Calculations on an In atom (neighbours O at 2.03, 2.06, 2.10, 2.17 and 2.36 Å; nearest metal Zn at 3.00 Å; 1.95 Å from the defect) at an O vacancy (charge +2; the missing O was bonded to 2 In and 2 Zn; nearest metals Zn at 1.9 Å, In at 1.9 Å, Zn at 2.0 Å, In at 2.5 Å and Zn at 3.0 Å) in amorphous In-Zn oxide (In:Zn = 1:2) with HSE06 ΔSCF on r²SCAN geometries (remark: not checked against measurements; a learned potential made the glass; without the cell's charged background, about 0.2 eV higher per unit of positive charge) yield a ΔE_B(In 3d) with respect to the pristine-film In average of 0.36 eV.
With PBEsol ΔSCF on HSE06 geometries, we obtain for an In atom (bonded to 5 O at 1.97 to 2.34 Å; 3.1 Å from the defect's centre; 0.4 Å into the amorphous SiO2 from the interface) at an O vacancy with added H and F (charge +2; 0.3 Å into the amorphous InGaZnO4 from the interface) in a stack of amorphous SiO2 on amorphous InGaZnO4 (remark: atoms' shifts narrowly missed their lab check; one small model of the interface; includes a wider rearrangement of the stack) an In 3d CLS vs. the same atom with the defect absent of 0.73 eV, an In 3d initial-state shift referenced to the same atom without the defect of 0.74 eV and an In 3d ΔBE, final-state part (with defect minus without, same atom) of -0.01 eV.
With r²SCAN ΔSCF, we obtain for an In atom (with a share of the trapped electrons; neighbours O at 2.14, 2.21 and 2.25 Å; nearest metal Zn at 2.72 Å; 1.44 Å from the defect) at an O vacancy with one H 2.1 Å away (charge -1; as H on metal; the missing O was bonded to 2 In and 2 Zn; the metals nearest to the vacant site are In at 1.4 Å, Zn at 2.2 Å, Zn at 2.6 Å, Zn at 2.7 Å and In at 2.7 Å) in amorphous In-Ga-Zn oxide (In:Ga:Zn = 5:1:6) (remark: not checked against measurements; a learned potential made the glass; the structure isn't a minimum in HSE06; it may ionize in a larger cell; metals trap two of the electrons, and in HSE06 such forms are almost never as stable as charge +1; without the cell's charged background, about 0.2 eV higher per unit of positive charge) a ΔE_B(In 3d) with respect to the pristine-film In average of -0.46 eV.
With r²SCAN ΔSCF, we obtain for an In atom (with a share of the trapped electrons; neighbours O at 2.13, 2.14, 2.15 and 2.33 Å; nearest metal In at 2.74 Å; 4.39 Å from the defect) at interstitial H (charge -1; as a hydroxyl; nearest metals Ga at 2.4 Å, In at 2.6 Å, In at 2.7 Å, In at 2.7 Å and In at 3.2 Å) in non-crystalline In–Ga–Zn oxide with [In]:[Ga]:[Zn] = 10:1:1 (remark: not checked against measurements; a learned potential made the glass; metals trap two of the electrons, and in HSE06 such forms are almost never as stable as charge +1; includes a lasting rearrangement of the glass; without the cell's charged background, about 0.2 eV higher per unit of positive charge) a ΔE_B(In 3d) with respect to the pristine-film In average of -0.31 eV.
With LAK ΔSCF on r²SCAN geometries, we obtain for an In atom (with a share of the trapped electrons; neighbours O at 2.06, 2.09 and 2.15 Å; nearest metal In at 2.92 Å; 1.46 Å from the defect) at an O vacancy (charge 0; the missing O was bonded to 3 In and 1 Ga; nearest metals In at 1.5 Å, Ga at 1.8 Å, In at 2.3 Å, In at 2.4 Å and Zn at 3.0 Å) in non-crystalline In–Ga–Zn oxide with [In]:[Ga]:[Zn] = 3:1:2 (remark: not checked against measurements; a learned potential made the glass; it may ionize in a larger cell) a ΔE_B(In 3d) with respect to the pristine-film In average of -0.23 eV.
With r²SCAN ΔSCF, we obtain for the nearest metal to an H on metal at an O vacancy holding one H (charge -1; with two electrons trapped on metals) in non-crystalline In–Ga–Zn oxide with [In]:[Ga]:[Zn] = 3:1:1 (remark: not checked against measurements; a learned potential made the glass; without the cell's charged background, about 0.2 eV higher per unit of positive charge; most sites may ionize in a larger cell; some sites include a lasting rearrangement of the glass; most sites are probably less stable than at charge +1) a site-averaged indium 3d core-electron binding energy shift (ΔCEBE) for the 4 sites bonded to 4 oxygen and 1 hydrogen atoms, relative to the indium mean in the defect-free film of -0.04 eV and a site-averaged indium 3d core-electron binding energy shift (ΔCEBE) for the 6 sites bonded to 5 oxygen and 1 hydrogen atoms, relative to the indium mean in the defect-free film of -0.01 eV.
Calculations on an In atom (with a share of the trapped electrons; neighbours O at 2.13, 2.15, 2.18 and 2.20 Å; nearest metal In at 2.81 Å; 4.08 Å from the defect) at interstitial H (charge -1; as a hydroxyl; nearest metals In at 2.4 Å, In at 2.5 Å, In at 2.6 Å, Zn at 2.6 Å and In at 2.9 Å) in amorphous InZnO_x (In/Zn = 2/1) with r²SCAN ΔSCF (remark: not checked against measurements; a learned potential made the glass; the structure isn't a minimum in HSE06; it may ionize in a larger cell; metals trap two of the electrons, and in HSE06 such forms are almost never as stable as charge +1; includes a lasting rearrangement of the glass; without the cell's charged background, about 0.2 eV higher per unit of positive charge) yield a ΔE_B(In 3d) with respect to the pristine-film In average of -0.49 eV.
Calculations on the metal atom (of those within 4 Å) whose 1s level changes most at an O vacancy (charge +2) in non-crystalline In–Ga–Zn oxide with [In]:[Ga]:[Zn] = 3:2:1 with LAK ΔSCF on r²SCAN geometries (remark: not checked against measurements; a learned potential made the glass; without the cell's charged background, about 0.2 eV higher per unit of positive charge; some sites aren't minima in HSE06; some sites include a lasting rearrangement of the glass) yield a mean shift in In 3d core-electron binding energy (ΔCEBE) across 18 sites where the atom is indium, measured from that element's average in the defect-free film of 0.44 eV, a lowest shift in In 3d core-electron binding energy (ΔCEBE) among 18 indium sites, measured from the indium mean in the defect-free film of 0.16 eV and a XPS binding-energy shift of In 3d from the indium average in the defect-free film (highest value among 18 sites where the probed atom is In) of 0.79 eV.
With r²SCAN ΔSCF, we obtain for the metal atom (of those within 4 Å) whose 1s level changes most at an O vacancy (charge +2) in non-crystalline In–Ga–Zn oxide with [In]:[Ga]:[Zn] = 1:1:2 (remark: not checked against measurements; a learned potential made the glass; without the cell's charged background, about 0.2 eV higher per unit of positive charge; most sites include a lasting rearrangement of the glass) a mean shift in In 3d core-electron binding energy (ΔCEBE) across 7 sites where the atom is indium, measured from that element's average in the defect-free film of 0.23 eV, a lowest shift in In 3d core-electron binding energy (ΔCEBE) among 7 indium sites, measured from the indium mean in the defect-free film of -0.47 eV and a XPS binding-energy shift of In 3d from the indium average in the defect-free film (highest value among 7 sites where the probed atom is In) of 0.84 eV.
Calculations on an In atom (with a share of the trapped electrons; neighbours O at 2.14, 2.16, 2.17 and 2.28 Å; nearest metal In at 2.95 Å; 1.53 Å from the defect) at an O vacancy with one H 3.4 Å away (charge -1; as H on metal; the missing O was bonded to 2 In, 1 Ga and 1 Zn; the metals nearest to the vacant site are In at 1.5 Å, In at 1.8 Å, In at 2.6 Å, In at 2.8 Å and Ga at 3.4 Å) in non-crystalline In–Ga–Zn oxide with [In]:[Ga]:[Zn] = 2:3:1 with HSE06 ΔSCF on r²SCAN geometries (remark: not checked against measurements; a learned potential made the glass; metals trap two of the electrons, and in HSE06 such forms are almost never as stable as charge +1; without the cell's charged background, about 0.2 eV higher per unit of positive charge) yield a ΔE_B(In 3d) with respect to the pristine-film In average of -0.31 eV.
With r²SCAN ΔSCF, we obtain for an In atom (neighbours O at 2.06, 2.08, 2.16, 2.25 and 2.40 Å; nearest metal Zn at 3.23 Å; 2.36 Å from the defect) at interstitial H (charge +1; as a hydroxyl; nearest metals In at 2.4 Å, Zn at 2.4 Å, Zn at 2.5 Å, Zn at 2.6 Å and Zn at 2.7 Å) in amorphous In-Ga-Zn oxide (In:Ga:Zn = 2:1:3) (remark: not checked against measurements; a learned potential made the glass; without the cell's charged background, about 0.2 eV higher per unit of positive charge) a ΔE_B(In 3d) with respect to the pristine-film In average of 0.66 eV.
Calculations on an In atom (with a share of the trapped electrons; neighbours O at 2.08, 2.26, 2.28, 2.37 and 2.38 Å; nearest metal Ga at 2.72 Å; 1.91 Å from the defect) at an O vacancy (charge 0; the missing O was bonded to 2 In and 2 Ga; nearest metals Ga at 1.8 Å, In at 1.9 Å, Ga at 2.4 Å, In at 2.6 Å and Ga at 3.4 Å) in low-density amorphous InGaZnO₄ (5.53 g/cm³) with LAK ΔSCF on r²SCAN geometries (remark: not checked against measurements; a learned potential made the glass) yield a ΔE_B(In 3d) with respect to the pristine-film In average of -0.37 eV.
Calculations on an In atom (with a share of the trapped electrons; neighbours O at 2.18, 2.20, 2.30 and 2.38 Å; nearest metal Ga at 2.70 Å; 1.98 Å from the defect) at an O vacancy (charge 0; the missing O was bonded to 1 In and 3 Ga; nearest metals Ga at 1.4 Å, In at 2.0 Å, Ga at 2.3 Å, Ga at 2.6 Å and Ga at 3.5 Å) in non-crystalline In–Ga–Zn oxide with [In]:[Ga]:[Zn] = 1:2:1 with HSE06 ΔSCF on r²SCAN geometries (remark: not checked against measurements; a learned potential made the glass) yield a ΔE_B(In 3d) with respect to the pristine-film In average of -0.10 eV.
Calculations on an In atom (with a share of the trapped electrons; neighbours O at 2.20, 2.26, 2.35, 2.48 and 2.64 Å; nearest metal In at 3.08 Å; 2.53 Å from the defect) at interstitial H (charge -1; as a hydroxyl; nearest metals Ga at 2.3 Å, Ga at 2.5 Å, In at 2.5 Å, Ga at 2.9 Å and In at 3.0 Å) in amorphous InGaO_x (In/Ga = 1/2) with LAK ΔSCF on r²SCAN geometries (remark: not checked against measurements; a learned potential made the glass; metals trap two of the electrons, and in HSE06 such forms are almost never as stable as charge +1; includes a lasting rearrangement of the glass; without the cell's charged background, about 0.2 eV higher per unit of positive charge) yield a ΔE_B(In 3d) with respect to the pristine-film In average of -0.36 eV.
With HSE06 ΔSCF on r²SCAN geometries, we obtain for an In atom (neighbours O at 2.11, 2.15, 2.25, 2.30 and 2.55 Å; H at 1.80 Å; nearest metal In at 3.15 Å; 1.8 Å from the defect) at an O vacancy holding one H (charge -1; as H on metal; the missing O was bonded to 4 In; nearest metals In at 1.9 Å, In at 1.9 Å, In at 2.2 Å, In at 2.7 Å and In at 3.9 Å) in non-crystalline In–Ga–Zn oxide with [In]:[Ga]:[Zn] = 4:1:1 (remark: not checked against measurements; a learned potential made the glass; it may ionize in a larger cell; metals trap two of the electrons, and in HSE06 such forms are almost never as stable as charge +1; without the cell's charged background, about 0.2 eV higher per unit of positive charge) a ΔE_B(In 3d) with respect to the pristine-film In average of -0.11 eV.
With LAK ΔSCF on r²SCAN geometries, we obtain for an In atom (with a share of the trapped electrons; neighbours O at 2.05, 2.13, 2.18 and 2.19 Å; nearest metal Zn at 2.84 Å; 6.68 Å from the defect) at interstitial H (charge -1; as a hydroxyl; nearest metals Zn at 2.5 Å, Zn at 2.5 Å, Zn at 2.5 Å, Zn at 2.8 Å and Ga at 3.2 Å) in non-crystalline In–Ga–Zn oxide with [In]:[Ga]:[Zn] = 1:1:4 (remark: not checked against measurements; a learned potential made the glass; it may ionize in a larger cell; metals trap two of the electrons, and in HSE06 such forms are almost never as stable as charge +1; without the cell's charged background, about 0.2 eV higher per unit of positive charge) a ΔE_B(In 3d) with respect to the pristine-film In average of -0.52 eV.
Calculations on an In atom (neighbours O at 2.07, 2.12, 2.17, 2.28, 2.29 and 2.39 Å; nearest metal In at 3.20 Å) in amorphous InGaO_x (In/Ga = 3/1) (pristine, quenched model 8) with LAK ΔSCF on r²SCAN geometries (remark: not checked against measurements; a learned potential made the glass) yield a ΔE_B(In 3d) with respect to the pristine-film In average of -0.19 eV.
With LAK ΔSCF on r²SCAN geometries, we obtain for an In atom (with a share of the trapped electrons; neighbours O at 2.08, 2.10, 2.15 and 2.20 Å; nearest metal In at 2.77 Å; 2.77 Å from the defect) at interstitial H (charge -1; as a hydroxyl; nearest metals Ga at 2.5 Å, In at 2.5 Å, In at 2.7 Å, In at 2.7 Å and In at 2.8 Å) in amorphous In-Ga oxide (In:Ga = 1:1) (remark: not checked against measurements; a learned potential made the glass; it may ionize in a larger cell; metals trap two of the electrons, and in HSE06 such forms are almost never as stable as charge +1; includes a lasting rearrangement of the glass; without the cell's charged background, about 0.2 eV higher per unit of positive charge) a ΔE_B(In 3d) with respect to the pristine-film In average of -0.40 eV.
With r²SCAN ΔSCF, we obtain for an In atom (with a share of the trapped electrons; neighbours O at 2.09, 2.12, 2.18 and 2.25 Å; nearest metal In at 2.94 Å; 1.93 Å from the defect) at an O vacancy with one H 2.8 Å away (charge -1; as H on metal; the missing O was bonded to 3 In; the metals nearest to the vacant site are In at 1.5 Å, In at 1.9 Å, In at 2.3 Å, In at 2.8 Å and In at 3.4 Å) in amorphous InZnO_x (In/Zn = 5/1) (remark: not checked against measurements; a learned potential made the glass; metals trap two of the electrons, and in HSE06 such forms are almost never as stable as charge +1; without the cell's charged background, about 0.2 eV higher per unit of positive charge) a ΔE_B(In 3d) with respect to the pristine-film In average of -0.22 eV.
With LAK ΔSCF on r²SCAN geometries, we obtain for an In atom (with a share of the trapped electrons; neighbours O at 2.16, 2.20, 2.28 and 2.30 Å; nearest metal Zn at 2.80 Å; 1.94 Å from the defect) at an O vacancy (charge 0; the missing O was bonded to 2 In and 2 Zn; nearest metals Zn at 1.5 Å, In at 1.9 Å, In at 2.0 Å, Zn at 2.9 Å and Zn at 3.5 Å) in amorphous In-Ga-Zn oxide (In:Ga:Zn = 5:1:3) (remark: not checked against measurements; a learned potential made the glass; the structure isn't a minimum in HSE06) a ΔE_B(In 3d) with respect to the pristine-film In average of -0.12 eV.
Calculations on an In atom (with a share of the trapped electrons; neighbours O at 2.08, 2.17 and 2.19 Å; nearest metal Ga at 2.67 Å; 1.57 Å from the defect) at an O vacancy (charge 0; the missing O was bonded to 1 In, 1 Ga and 1 Zn; nearest metals Ga at 1.5 Å, In at 1.6 Å, Zn at 2.2 Å, Ga at 3.3 Å and Ga at 3.6 Å) in amorphous In-Ga-Zn oxide (In:Ga:Zn = 1:4:1) with HSE06 ΔSCF on r²SCAN geometries (remark: not checked against measurements; a learned potential made the glass) yield a ΔE_B(In 3d) with respect to the pristine-film In average of 0.09 eV.
Calculations on an In atom (neighbours O at 2.04, 2.11, 2.16, 2.16, 2.25 and 2.36 Å; nearest metal In at 3.29 Å; 2.29 Å from the defect) at interstitial H (charge +1; as a hydroxyl; nearest metals In at 2.3 Å, In at 2.5 Å, In at 2.8 Å, In at 2.8 Å and In at 2.8 Å) in amorphous InGaO_x (In/Ga = 2/1) with r²SCAN ΔSCF (remark: not checked against measurements; a learned potential made the glass; without the cell's charged background, about 0.2 eV higher per unit of positive charge) yield a ΔE_B(In 3d) with respect to the pristine-film In average of -0.16 eV.
Calculations on an In atom (bonded to 1 N at 2.12 Å and 5 O at 2.17 to 2.45 Å; bonded to the added N; 1.0 Å into the amorphous InGaZnO4 from the interface) at an O vacancy with added N (charge -1; 0.1 Å into the amorphous InGaZnO4 from the interface) in a stack of a-Al₂O₃ on a-InGaZnO₄ with r²SCAN ΔSCF on HSE06 geometries (remark: atoms' shifts narrowly missed their lab check; one small model of the interface; includes a wider rearrangement of the stack) yield an In 3d CLS vs. the same atom with the defect absent of -0.50 eV.
Calculations on N on O's site next to Ti on In's site in bixbyite In2O3 in Ia-3 (charge 0, on the In site with 6 O at 2.13 to 2.23 Å, atom: In with 5 O at 2.14 to 2.24 Å and 1 N at 2.24 Å, 2.2 Å from the defect) with HSE06 ΔSCF on r²SCAN geometries (remark: such values missed their lab check, which had only other elements) yield an In 3d binding energy shift with respect to the corresponding site in the pristine bulk of -0.24 eV and an In 3d BE shift referenced to the mean over In sites in the pristine host of -0.22 eV.
Calculations on an In atom (neighbours O at 2.06, 2.09, 2.11, 2.16 and 2.18 Å; nearest metal Zn at 3.07 Å) in non-crystalline In–Ga–Zn oxide with [In]:[Ga]:[Zn] = 1:3:6 (pristine, quenched model 8) with LAK ΔSCF on r²SCAN geometries (remark: not checked against measurements; a learned potential made the glass) yield a ΔE_B(In 3d) with respect to the pristine-film In average of 0.08 eV.
Calculations on an In atom (with a share of the trapped electrons; neighbours O at 2.13, 2.16, 2.24 and 2.28 Å; nearest metal Zn at 2.85 Å; 1.81 Å from the defect) at an O vacancy (charge 0; the missing O was bonded to 3 In and 1 Zn; nearest metals In at 1.8 Å, Zn at 2.1 Å, In at 2.3 Å, In at 2.3 Å and Ga at 3.3 Å) in non-crystalline In–Ga–Zn oxide with [In]:[Ga]:[Zn] = 2:1:1 with LAK ΔSCF on r²SCAN geometries (remark: not checked against measurements; a learned potential made the glass) yield a ΔE_B(In 3d) with respect to the pristine-film In average of -0.34 eV.
Calculations on B substituting for Ga adjacent to In substituting for Ga in wurtzite GaN (charge 0, atom: In with 4 N at 2.10 to 2.14 Å, part of the defect) with HSE06 ΔSCF on r²SCAN geometries (remark: such values missed their lab check, which had only other elements) yield an In 3d XPS chemical shift vs. In on the Ga site (q = 0) of 0.06 eV.
With r²SCAN ΔSCF, we obtain for an In atom (neighbours O at 2.05, 2.07, 2.17, 2.28, 2.35 and 2.47 Å; nearest metal Zn at 3.18 Å) in amorphous In-Zn oxide (In:Zn = 1:3) (defect-free, quenched sample 5) (remark: not checked against measurements; a learned potential made the glass) a ΔE_B(In 3d) with respect to the pristine-film In average of -0.01 eV.